Simulation summary

According to HISS, a Ge DB (back bonds: 2 Ge, 1 O) + F near the HfO2/Ge(001) interface (0.3 Å inside the Ge from interface 2, where its bottom (001) surface meets HfO2) (remark: one site in one model; shallow levels aren't counted; a lower structure may be missing) has a defect charge stable across the Ge bandgap of 0.00 e.
According to HSE06, a Ge dangling bond (backed by two Ge and one O) with P in place of the Ge near the interface of Al2O3 on Ge(001) (0.8 Å beneath the top (001) surface of Ge in contact with Al2O3, interface 1) (remark: one site in one model; shallow levels aren't counted) has a defect charge stable across the Ge bandgap of 0.00 e.